First-principles data

1. LuRbSe2 [P6_3mc]: r²SCAN+rVV10 E_form -2.0 eV atom⁻¹
2. BrCaGeY [P3m1]: r²SCAN E_form -1.2 eV atom⁻¹